{"formula": "cubic CsO₄Cl", "sg": "F4̄3m", "case": "+3.6% biaxial strain in the (111) plane", "xc": "GW (G0W0 from PBE)", "theoretical bandgap energy [eV]": 8.43}
{"formula": "monoclinic GeSeO₄", "sg": "P2/m", "case": "at 7.5 GPa", "xc": "r2SCAN meta-GGA", "theoretical bandgap energy [eV]": 1.33}
{"formula": "Nb₄AlC₃ MAX phase", "case": "-2.25% biaxial strain in the (11-20) plane, other dimensions held", "xc": "DFT (PBE)", "theoretical bandgap energy [eV]": 0.00, "experiment": "unstrained Nb4AlC3 (Ti4AlN3 type, P63/mmc): band gap 0 eV (metallic, no gap)"}
{"formula": "orthorhombic Ti₂NbVO₈", "sg": "Pmmm", "case": "-1% biaxial strain in the (001) plane", "xc": "DFT (PBE)", "theoretical bandgap energy [eV]": 0.00}
{"formula": "monoclinic Mo₃CrN₄", "sg": "C2/m", "case": "+1.5% uniaxial strain along [0001], other dimensions held", "xc": "HSE06 hybrid DFT", "theoretical bandgap energy [eV]": 0.00}
{"formula": "monoclinic Sn₂Ge₂SSe₃", "sg": "Pm", "case": "+1.5% biaxial strain in the (001) plane", "xc": "HSE06@PBE", "theoretical bandgap energy [eV]": 1.40}
{"formula": "antifluorite K₂Se", "xc": "HSE06 hybrid DFT", "theoretical bandgap energy [eV]": 2.89}
{"formula": "tetragonal Sn₃GeO₈", "sg": "I4̄2m", "case": "+2.4% biaxial strain in the (001) plane", "xc": "HSE03", "theoretical bandgap energy [eV]": 1.95}
{"formula": "InGaS₂", "case": "ultrathin sheet", "xc": "PBE+SOC", "theoretical bandgap energy [eV]": 2.09}
{"formula": "In4NPAs2", "sg": "P-42m", "case": "at 2 GPa", "xc": "r2SCAN meta-GGA", "theoretical bandgap energy [eV]": 0.00}
{"formula": "monoclinic MgZnSi₂N₄", "sg": "Pc", "case": "-1% biaxial strain in the (001) plane", "xc": "DFT (PBE)", "theoretical bandgap energy [eV]": 3.42}
{"formula": "rock-salt NaBr", "xc": "HSE06 hybrid DFT", "theoretical bandgap energy [eV]": 5.27, "experiment": "band gap 7.7 eV (single crystal)"}
{"formula": "orthorhombic CdZn₂HgSe₂Te₂", "sg": "Cmm2", "case": "+2.25% shear strain between [010] and [100]", "xc": "DFT (PBE)", "remark": "doubtful: the gap is so narrow that the bands may be crossed or inverted", "theoretical bandgap energy [eV]": 0.07}
{"formula": "hexagonal TaNb₂N₃", "sg": "P6̄m2", "case": "+2% uniaxial strain along [11-20]", "xc": "DFT-LDA", "theoretical bandgap energy [eV]": 0.00}
{"formula": "AsCl3", "case": "sheet", "xc": "HSE06 hybrid DFT", "theoretical bandgap energy [eV]": 3.89}
{"formula": "NbTi3O8", "sg": "C2/m", "case": "-1.2% uniaxial strain along [100]", "xc": "DFT (PBE)", "theoretical bandgap energy [eV]": 0.00}
{"formula": "tetragonal CaHg₂As₂", "sg": "I4/mmm", "xc": "DFT-LDA", "theoretical bandgap energy [eV]": 0.00}
{"formula": "tetragonal LuYGa₂O₆", "sg": "P4/mmm", "xc": "r2SCAN meta-GGA", "theoretical bandgap energy [eV]": 3.37}
{"formula": "trigonal Cu₂ScAlO₄", "sg": "P3̄m1", "xc": "HSE06 hybrid DFT", "theoretical bandgap energy [eV]": 3.42}
{"formula": "tetragonal Hf₂Si₂SeS", "sg": "P4mm", "xc": "HSE06 hybrid DFT", "theoretical bandgap energy [eV]": 0.00}
{"formula": "WHfMo2S8", "sg": "P-6m2", "xc": "r2SCAN meta-GGA", "theoretical bandgap energy [eV]": 0.00}
{"formula": "trigonal AuAlSeTe", "sg": "P3m1", "case": "at 2 GPa", "xc": "SCAN", "theoretical bandgap energy [eV]": 0.00}
{"formula": "orthorhombic Si₈CGe₇", "sg": "Amm2", "case": "-1% uniaxial strain along [100]", "xc": "GFN1-xTB (tight binding)", "theoretical bandgap energy [eV]": 0.00}
{"formula": "trigonal HfGeS₃Se", "sg": "P3m1", "xc": "DFT-LDA", "theoretical bandgap energy [eV]": 0.00}